At the PBEsol against the same mixture level, K4TeI2 in P4122 (compare: mixture) shows an energy in PBEsol above the mixture of its competing phases of 80 meV per atom.
At the PBEsol against the same mixture level, PdCs2Br3Cl in Amm2, orthorhombic (compare: mixture) shows an energy in PBEsol above the mixture of its competing phases of -19 meV per atom.
At the PBEsol against the same mixture level, Sr4GeO6 in R-3c, rhombohedral (compare: mixture) shows an energy in PBEsol above the mixture of its competing phases of 62 meV per atom.
According to PBEsol against the same mixture, Nb3CN2 in P63/mcm, hexagonal (compare: mixture) has an energy in PBEsol above the mixture of its competing phases of 11 meV per atom.
According to PBEsol against the same mixture, In2Ni3Ca in P6/mmm, hexagonal (compare: mixture) has an energy in PBEsol above the mixture of its competing phases of 7 meV per atom.
According to PBEsol against the same mixture, Al2BeC2 in Pnma, orthorhombic (compare: mixture) has an energy in PBEsol above the mixture of its competing phases of 32 meV per atom.
At the PBEsol against the same mixture level, MoSrRa2O6 in I4/m, tetragonal (compare: mixture) shows an energy in PBEsol above the mixture of its competing phases of -56 meV per atom.
According to PBEsol against the same mixture, Hf9S in P-6m2 (compare: mixture) has an energy in PBEsol above the mixture of its competing phases of 24 meV per atom.
At the PBEsol against the same mixture level, Bi4O5Se in P2/c, monoclinic (compare: mixture) shows an energy in PBEsol above the mixture of its competing phases of 31 meV per atom.
At the PBEsol against the same mixture level, ZnTiB2O6 in R-3, rhombohedral (compare: mixture) shows an energy in PBEsol above the mixture of its competing phases of 64 meV per atom.
According to PBEsol against the same mixture, ordered SrZr0.5Ti0.5O3 in I4/m, tetragonal (compare: mixture) has an energy in PBEsol above the mixture of its competing phases of 13 meV per atom.
At the PBEsol against the same mixture level, PdSr2Ge2O7 in C2/c, monoclinic (compare: mixture) shows an energy in PBEsol above the mixture of its competing phases of 39 meV per atom.
At the PBEsol against the same mixture level, CsInTe3 in P21/c (compare: mixture) shows an energy in PBEsol above the mixture of its competing phases of 31 meV per atom.
At the PBEsol against the same mixture level, BeBaSi in P63/mmc, hexagonal (compare: mixture) shows an energy in PBEsol above the mixture of its competing phases of 143 meV per atom.
At the PBEsol against the same mixture level, Os3TaSiB in P-62m, hexagonal (compare: mixture) shows an energy in PBEsol above the mixture of its competing phases of 45 meV per atom.
According to PBEsol against the same mixture, Gd(OH)3·H2O in P21, monoclinic (compare: mixture) has an energy in PBEsol above the mixture of its competing phases of 12 meV per atom.